DFT results

formula, symmetry, functional, result
TaNbVN3, P3m1, r²SCAN, density of states within about 0.4 eV of the Fermi level 0.114 states/eV per atom
WMoCuAl5, P4/mmm, PBE, density of states within about 0.2 eV of the Fermi level 0.117 states/eV per atom